Computed values

Task: estimate the AMSET without the carriers' screening of phonons (r²SCAN's bands fitted to HSE06's, with spin-orbit coupling) result for TlSe-type InTlTe2.
Answer: share of polar phonons in the pure crystal's scattering of holes at 600 K 96 %, ratio of the best axis's peak power factor with holes at 600 K by AMSET to the worst axis's at that doping 1.9, peak power factor with holes at 600 K by AMSET along the best axis 4.3 μW/(cm K²), conductivity with 10¹⁹ holes per cm³ at 600 K by AMSET 25 S/cm and mobility with 10¹⁹ holes per cm³ at 600 K by AMSET 16 cm²/(V s)

Q: What does AMSET without the carriers' screening of phonons (r²SCAN's bands fitted to HSE06's, with spin-orbit coupling) give for PtZnNa2O4 [P2/m]?
A: The share of polar phonons in the pure crystal's scattering of holes at 600 K is 99 %, the ratio of the best axis's peak power factor with holes at 600 K by AMSET to the worst axis's at that doping is 19.3, the peak power factor with holes at 600 K by AMSET along the best axis is 6.5 μW/(cm K²), the conductivity with 10¹⁹ holes per cm³ at 600 K by AMSET is 3 S/cm and the mobility with 10¹⁹ holes per cm³ at 600 K by AMSET is 2 cm²/(V s).

Task: estimate the AMSET without the carriers' screening of phonons (r²SCAN's bands fitted to HSE06's, with spin-orbit coupling) result for Bi4CaO9 [P2/c].
Answer: share of polar phonons in the pure crystal's scattering of holes at 600 K 97 %, ratio of the best axis's peak power factor with holes at 600 K by AMSET to the worst axis's at that doping 17.5, peak power factor with holes at 600 K by AMSET along the best axis 3.9 μW/(cm K²), conductivity with 10¹⁹ holes per cm³ at 600 K by AMSET 1 S/cm and mobility with 10¹⁹ holes per cm³ at 600 K by AMSET 1 cm²/(V s)

Q: What does AMSET without the carriers' screening of phonons (r²SCAN's bands fitted to HSE06's, with spin-orbit coupling) give for In2BaSb4 [Pnma]?
A: The share of polar phonons in the pure crystal's scattering of holes at 600 K is 99 %, the ratio of the best axis's peak power factor with holes at 600 K by AMSET to the worst axis's at that doping is 83.3, the peak power factor with holes at 600 K by AMSET along the best axis is 18.4 μW/(cm K²), the conductivity with 10¹⁹ holes per cm³ at 600 K by AMSET is 65 S/cm and the mobility with 10¹⁹ holes per cm³ at 600 K by AMSET is 41 cm²/(V s).